Simulation summary

With r2SCAN+rVV10, we obtain for Ti₄CoSn(101) surface (No. 124) (thickness t = 4.0 Å) a work function of 4.21 eV.

With DFT (PBEsol), we obtain for Hf₂N(10-10) surface (No. 164) (thickness t = 16.7 Å) a work function of 3.48 eV.

Calculations on the (100) surface of HfVGe (P4/nmm) (3.7 Å film) with DFT (PBEsol) yield a work function of 4.01 eV.

With hybrid DFT (HSE06), we obtain for ZrVSe₄(100) surface (No. 4) (thickness t = 11.1 Å) (remark: doubtful: the cells may differ in a second way, such as a distortion that only some of them made, so their differences needn't come from the stated change) a work function of 5.80 eV.